At the r²SCAN level, LiB6C in Amm2 shows a static dielectric constant of 8.4.

At the r2SCAN+rVV10 level, AlNaTe2 in I4/mcm shows a static dielectric constant of 14.4.

At the r²SCAN level, Re5Mo6Cs9O40 in P1 shows a static dielectric constant of 7.0.

At the r2SCAN+rVV10 level, AlBeF5 in Cc shows a static dielectric constant of 4.2.

According to HSE, MgNaAs in P4/nmm has a static dielectric constant of 16.9.

At the HSE level, WLi4O5 in I4 shows a static dielectric constant of 19.7.

According to r²SCAN, ErSc3O6 in I212121 has a static dielectric constant of 15.4.

At the r2SCAN+rVV10 level, LaBr4O4Cl in P1 shows a static dielectric constant of 11.0.

At the HSE level, Li2Be(CN2)2 in I-42d shows a static dielectric constant of 5.3.

At the r²SCAN level, Al3Ga3Sr4O12Te in P-43n shows a static dielectric constant of 10.7.

At the r2SCAN+rVV10 level, BeLi2Se2 in Ibam shows a static dielectric constant of 8.4.

According to r2SCAN+D4, LaIO4 in Pc has a static dielectric constant of 14.6.

At the r2SCAN+rVV10 level, cubic Sn2K2O3 shows a static dielectric constant of 8.7.

According to HSE, BeNaSb in P6_3/mmc has a static dielectric constant of 12.7.

According to r2SCAN+D4, Cd2Bi4O7I2 in P2_1 has a static dielectric constant of 17.9.

At the r²SCAN level, PbMgSe2 in R-3m shows a static dielectric constant of 48.6.

According to r²SCAN, KInO2 in R-3m has a static dielectric constant of 9.7.

According to r²SCAN, BiRa2F7 in Cm has a static dielectric constant of 12.5.

According to HSE, WTiLi2O6 in R3 has a static dielectric constant of 22.3.

At the r2SCAN+rVV10 level, BeF2 in P6/m shows a static dielectric constant of 2.6.

At the r²SCAN level, TaWO7Cl in P-1 shows a static dielectric constant of 28.9.

According to HSE, PbBiO2Br in Cmcm has a static dielectric constant of 28.8.

At the r2SCAN+rVV10 level, tetragonal BiOCl in P4/nmm shows a static dielectric constant of 41.2.

According to r2SCAN+rVV10, ThPb2O4 in I4/mmm has a static dielectric constant of 17.9.